Formula	Space group	System	Theory	Remark	Result
PbB$_{2}$SnO$_{6}$	R$\bar{3}$	-	r2SCAN+rVV10	-	formation enthalpy -2.2 eV per atom
RhIn$_{2}$	Cmc2$_{1}$	uniaxial [001] strain of +3%, laterally clamped	DFT-r2SCAN	-	calculated E$_{g}$ 0.0 eV
Ca$_{3}$Hf$_{2}$O$_{7}$	I4/mmm	-	DFT (LDA)	-	calculated E$_{g}$ 3.5 eV
orthorhombic LaYO3	Pnma	+1.2% biaxial strain in the (001) plane	GW (G0W0 from PBEsol)	-	calculated minimum direct band gap 7.398 eV
Na$_{2}$Li$_{2}$SnO$_{4}$	C2/m	-	DFT (LDA)	doubtful	hole conductivity effective mass (directional harmonic mean) 1.567 m_0
Ba2MgS2Cl2	I4/mmm	-	TPSSh	-	calculated minimum direct band gap 3.731 eV
V2CuGa	Pmmm	-	DFT-PBEsol	-	lowest zone-centre optic mode frequency (negative when imaginary) 134.7 1/cm; total EPC strength λ 0.457; electron mean free path at room temperature 4.934 nm
Pb$_{2}$CaS$_{3}$	P$\bar{3}$m1	-	TASK	doubtful	m$_{e}$* 0.58 m_0
KScTe$_{2}$	P$\bar{3}$m1	-	PET-OMAD-S (machine-learned potential)	-	bulk modulus 31 GPa
CuCoS$_{2}$	P2$_{1}$/m	-	optB88-vdW	-	atomic volume 16 Å^3/atom
HfZrCN	Pmm2	-	r2SCAN+D3(BJ)-ATM+SOC	-	formation enthalpy -1.4 eV per atom
CaMgAsCl	R$\bar{3}$m	under 3 GPa	DFT (LDA)	-	calculated minimum direct band gap 2.663 eV
Ti$_{3}$W$_{2}$Al	P4/mmm	-	HISS	-	calculated E$_{g}$ 0.0 eV
ZnInAsTe	R3m	-	DFT-r2SCAN	-	m$_{e}$* 0.05 m_0
Ba2AgSbO6	I4/m	-	DFT-PBEsol	-	atomic volume 14 Å^3/atom
KNaAu2Te2	Amm2	-	DFT-HSE06	-	atomic volume 35 Å^3/atom
ZrAl2Ga	I4/mmm	-	OFR2	-	atomic volume 17 Å^3/atom
Ca$_{2}$ZnAs$_{2}$	Cmc2$_{1}$	-	DFT-HSE06	-	calculated E$_{g}$ 1.6 eV
ordered Cd$_{0.5}$Hg$_{0.25}$Zn$_{0.25}$Te$_{0.75}$S$_{0.25}$	Pmm2	-	Stillinger-Weber (force field)	-	bulk modulus 52 GPa
Ga5AgS8	F-43m	-	DFT-r2SCAN	-	formation enthalpy -0.7 eV per atom
HfTiSn2S4Se4	P1	-	r2SCAN+D3(BJ)	-	average bond length from Hf to its 6 closest atoms 2.613 angstrom
ordered Cs$_{0.5}$K$_{0.5}$H	R3m	-	SevenNet-0 (machine-learned potential)	-	lowest zone-centre optic mode frequency (negative when imaginary) 52.91 1/cm
W$_{3}$TaSi$_{8}$	P4/mmm	-	DFT-r2SCAN	-	resistivity ρ at 300 K 19 μΩ·cm
Ta2NbWRu2	Cmmm	-	DFT-HSE06	without LO-TO splitting	highest phonon wavenumber at q = 0 (without LO–TO splitting) 243 1/cm